Simulation summary

At the transition-state theory on r2SCAN+rVV10 (no better than guessing on published processes) level, the initial uptake of RuO4 after the inhibitor pivalic acid (100 Pa; a full layer wherever it stays) on bare Cu(111) versus methylated amorphous SiO₂ (a model of SiOCH), with 2.8 Si-CH₃ and 1.4 OH per nm² (precursor supplied at 10 Pa) (remark: this method missed its lab check on sticking probabilities; first steps on ideal surfaces, not a film's selectivity; one patch of a glass that a learned potential made; the slab may have a lower form; this approach missed its lab check on selectivity; uptake on Cu(111) is rough; uptake on SiOCH may be too low) shows a log10(R_Cu(111)/R_SiOCH) for uptake at 150 °C of 13.2, a log10(R_Cu(111)/R_SiOCH) for uptake at 250 °C of 11.5 and a log10(R_Cu(111)/R_SiOCH) for uptake at 350 °C of 8.9.